First-principles data

compound  symmetry  system  theory  d<sub>min</sub>(Ca–S), q = 0 [angstrom]  displacement of Ca from the lattice site in charge state 0 [angstrom]
ordered GeSe<sub>0.75</sub>S<sub>0.25</sub>  P-1  calcium-on-germanium substitution, an ordered alloy, on the 2i site with 1 S + 2 Se neighbours at a mean 2.53 Å  hybrid DFT (HSE06)  2.83  0.48